We ran LAK on Sr4Li4AlSn3 [P3m1] (remark: doubtful: it includes the strain energy of another functional's geometry) and found that its ΔE<sub>mix</sub> vs. P63/mmc SrLiSn and P63/mmc SrLiAl is -5.636 meV per atom.

When Sr<sub>2</sub>Li<sub>2</sub>AlSn intermetallic [P6<sub>3</sub>mc, no. 186] is calculated with DFT-PBE (remark: doubtful: it includes the strain energy of another functional's geometry), the ΔE<sub>mix</sub> vs. P63/mmc SrLiSn and P63/mmc SrLiAl is -10.82 meV per atom.